First-principles data

| formula | symmetry | case | theory | ω at 50% κph accumulation (100 nm grains) [cm⁻¹] | ω at 90% κph accumulation (100 nm grains) [cm⁻¹] |
|---|---|---|---|---|---|
| SiSe | Cmc21 | at 600 K | r2SCAN+rVV10 | 97 | 281 |
| YMoB4 | Pbam | at 600 kelvin | r²SCAN | 130 | 378 |
| Pb2CdO2Br2 | C2/m | at 300 kelvin | r2SCAN+rVV10 | 43 | 160 |
| Sr3YFeO6 | R-3c | at 600 K | r2SCAN+U | 83 | 297 |
| MnAsS4 | C2/m | at 600 K | r2SCAN+rVV10 | 88 | 177 |
| RbLuS2 | R-3m | at 600 kelvin | r2SCAN+rVV10 | 63 | 116 |
| Hf7TiO16 | P-1 | at 600 K | r²SCAN | 69 | 351 |
| MnP2S6 | C2 | at 300 kelvin | r2SCAN+rVV10 | 71 | 149 |
| Hf2ZrPd4Sb4 | I-42m | at 300 kelvin | r²SCAN | 54 | 122 |
| perovskite CaTcO3 | - | at 300 kelvin | r²SCAN | 107 | 319 |
| YZrO3 | C2 | at 300 kelvin | r²SCAN | 70 | 175 |
| BeTe | R-3m | at 300 kelvin | r2SCAN+rVV10 | 72 | 110 |